GGA-PBEsol gives Si at the Σ5 symmetric tilt grain boundary with [001] tilt axis and (310) GB plane in bcc Ta (1.04 nm² per solute atom) (remark: the same calculation in r2SCAN missed its lab check) an E_seg,min (from a bulk Ta substitutional site, negative if bound) of -1.23 eV.